Task: estimate the r2SCAN+rVV10 result for AgScS2 in Fd-3m.
Answer: net magnetization 0.0 Bohr magnetons per atom

Task: estimate the r2SCAN meta-GGA result for Rb2Si4O9 in P-1.
Answer: cell volume per atom 19 Å^3/atom

Q: What does r2SCAN+U give for VB2O4 in Cc?
A: The net magnetization is 0.0 Bohr magnetons per atom.

Task: estimate the r2SCAN+U result for AgPb2Cu2V3O12 in I4_1/a.
Answer: calculated electronic band gap 1.5 eV

Q: What does r2SCAN+U give for Mg3NiSi2O8 in R-3m?
A: The largest atomic magnetic moment is 1.69 μ_B, the μ_0M is 0.00 T and the energy by which FM order is favored over the best competing order is -8 meV per magnetic atom.

Task: estimate the Meep, on r2SCAN result for La2AsI2 in R-3m.
Answer: extinction ratio of the wire grid at 193 nm 29.0 dB and 193 nm transmittance as a wire-grid polarizer 27 %

Task: estimate the r2SCAN+rVV10 result for YTh2Sn2S3 in I4/mmm.
Answer: ρ_calc 7.73 g cm⁻³, E_hull (compound itself excluded from the hull) 61 meV per atom, E_coh 5.83 eV/atom and density of states at the Fermi level 0.57 per eV per atom

Q: What does r2SCAN meta-GGA give for AgSn3 in Pmmm?
A: The formation energy from the elements is 0.2 eV/atom.